Simulation summary

Within MACE-MPA-0+D3(BJ) (machine-learned potential), YTaO4 in I-4m2 (+2.4% biaxial strain in the (001) plane, other dimensions held) is found to have an energy relative to the unstrained structure of 19.98 meV/atom and an average in-plane stress (tensile positive) of 8.437 GPa.
Within rVV10, Ga2AlBAs4 in Pmm2 is found to have a lowest optical phonon frequency at Γ (imaginary shown as negative) of -164.3 1/cm.
Within MACE-MPA-0+D3(BJ) (machine-learned potential), ordered InSe0.25S0.75 in P-3m1 (P-3m1 ordering, 0% unlike pairs) is found to have an E_f of -0.58 eV atom⁻¹.
Within HSE06@PBE, alpha-boron suboxide (+0.8% [1-100] uniaxial strain) is found to have a calculated smallest valence-to-conduction band gap at the same k-point of 2.813 eV.
AuCuSn2 in P-3m1 (uniaxially strained by -3.6% along [0001], zero transverse strain) was studied in GGA-PBEsol, where its electronic DOS in a window of about ±0.2 eV centered on the Fermi energy equals 0.305 states/eV per atom, its average vF equals 11.64 10⁵ m/s and its longitudinal stress in uniaxial tension (+) or compression (−) equals -7.811 GPa.
Within PET-OMat-S (machine-learned potential), Ti2NbTa2C5 in R3m (-3% [1-100] uniaxial strain) is found to have an energy relative to the unstrained structure of 13.23 meV/atom and a longitudinal stress in uniaxial tension (+) or compression (−) of -13.09 GPa.
GaAl2AsSb2 in Pm was studied in PW91, where its calculated smallest valence-to-conduction band gap at the same k-point equals 0.356 eV.
Within MACE-MPA-0+D3(BJ) (machine-learned potential), HfZrO3Se in Pmm2 is found to have a bulk modulus K of 91 GPa.